Relaxed structures from a DFT study of the reaction AlH3(N(CH3)3)* → AlH2(N(CH3)3)* + H* on Al-terminated γ-TiAl(110) precovered with 7.3 Br per nm²

They can include metastable forms and reference structures, such as a clean host or a free molecule. Learned potentials proposed many of the starting structures, and made any amorphous part.

A slab (Al48Br10Ti36), relaxed in rev-vdW-DF2 with the first 48 atoms held:
94
Lattice="12.1905 0 0 -4.0635 11.2331 0 0 0 27.5" pbc="T T F"
Al 0 1.404 6
Al 4.064 1.404 6
Al 8.127 1.404 6
Al 0 4.212 6
Al 4.064 4.212 6
Al 8.127 4.212 6
Al 0 7.021 6
Al 4.064 7.021 6
Al 8.127 7.021 6
Al 0 9.829 6
Al 4.064 9.829 6
Al 8.127 9.829 6
Ti 2.032 0 7.404
Ti 6.095 0 7.404
Ti 10.159 0 7.404
Ti 2.032 2.808 7.404
Ti 6.095 2.808 7.404
Ti 10.159 2.808 7.404
Ti -2.032 5.617 7.404
Ti 2.032 5.617 7.404
Ti 6.095 5.617 7.404
Ti -2.032 8.425 7.404
Ti 2.032 8.425 7.404
Ti 6.095 8.425 7.404
Al 0 1.404 8.808
Al 4.064 1.404 8.808
Al 8.127 1.404 8.808
Al 0 4.212 8.808
Al 4.064 4.212 8.808
Al 8.127 4.212 8.808
Al 0 7.021 8.808
Al 4.064 7.021 8.808
Al 8.127 7.021 8.808
Al 0 9.829 8.808
Al 4.064 9.829 8.808
Al 8.127 9.829 8.808
Ti 2.032 0 10.212
Ti 6.095 0 10.212
Ti 10.159 0 10.212
Ti 2.032 2.808 10.212
Ti 6.095 2.808 10.212
Ti 10.159 2.808 10.212
Ti -2.032 5.617 10.212
Ti 2.032 5.617 10.212
Ti 6.095 5.617 10.212
Ti -2.032 8.425 10.212
Ti 2.032 8.425 10.212
Ti 6.095 8.425 10.212
Al 4.067 1.346 11.647
Al -0.008 1.423 11.603
Al 4.041 4.163 11.581
Al 4.07 7.031 11.57
Al 0.008 9.829 11.637
Al 8.104 9.814 11.62
Al 4.098 9.864 11.586
Al 8.14 1.45 11.663
Al -0.001 4.246 11.7
Al 8.131 4.217 11.65
Al 0.006 7.037 11.698
Al 8.13 6.981 11.67
Ti 5.946 5.541 12.948
Ti 6.101 8.419 12.946
Ti 10.153 0.072 13.002
Ti 2.05 2.733 12.975
Ti 6.019 2.779 13.012
Ti 2.132 5.664 12.981
Ti -2.095 8.418 13.003
Ti 2.116 8.497 12.983
Ti -2.107 11.147 12.975
Ti 2.141 11.218 13.028
Ti 10.131 2.917 13.159
Ti -2.015 5.638 13.221
Al 0.035 1.38 14.285
Al 0.102 9.707 14.347
Al 3.98 4.214 14.434
Al 7.849 4.213 14.404
Al 4.1 7.013 14.43
Al 4.234 9.837 14.413
Al 0.638 4.255 14.544
Al 7.749 9.844 14.607
Al 7.467 6.988 14.714
Al 8.745 1.347 14.931
Al 1.085 7.054 14.988
Br 6.045 1.368 15.19
Al 2.869 1.727 15.207
Br -2.165 7.33 15.289
Br 10.679 4.114 15.619
Br 4.222 8.402 16.544
Br -0.707 10.895 16.496
Br 7.42 5.403 16.692
Br 3.51 3.377 16.936
Br 7.905 9.741 16.951
Br 8.915 1.303 17.252
Br 0.759 6.879 17.278
